SO2 on the bare CoSi2(111) surface, terminated by a complete Si-Co-Si trilayer, coverage 0.91 per nm², intact by r²SCAN+rVV10 => closest bonding distance of adsorbate S to surface Co 2.15 Å, closest bonding distance of adsorbate O to surface Si 1.75 Å, largest-magnitude change in S-O bond length on adsorption (signed) 0.197 Å
SOCl2/Co(0001), clean surface, coverage 1.19 per nm², reacted: split into S (on Co), O (on Co) and 2 × Cl (on Co), 1 S-O and 2 S-Cl bonds opened by vdW-DF2 => closest bonding distance of adsorbate S to surface Co 2.23 Å